Simulation summary

| compound | case | method | remark | result |
|---|---|---|---|---|
| bilayer of H-MoSTe (S-Mo-Te from the bottom) on MoSe2 sliding from AbA BcB to AbA CaC stacking | stacking notation starts at the bottom, capitals mark anions, common in-plane lattice imposed on the layers | DFT-LDA | not checked against measurements | lattice constant 3.268 Å; change in the electrostatic potential step (vacuum above minus below) 197.3 mV; switchable 2D polarization (half the magnitude of the change in the vertical dipole per area) 0.873 pC/m; sliding barrier (out of AbA BcB stacking) 29.08 meV per unit cell; sliding barrier per area (out of AbA BcB stacking) 3.145 meV/Å²; sliding barrier (out of AbA CaC stacking) 16.26 meV per unit cell |
| Ni(CO) adsorbed on Ni/Si-terminated NiSi(111) precovered with 13.0 Si per nm² | 1.16 nm² cell | rev-vdW-DF2 | this method missed its lab check on clean surfaces | formation energy (against Ni(s), CH4(g), H2O(g) and H2(g)) 1.05 eV; change in adsorption energy from the clean surface (positive if weaker) 0.66 eV |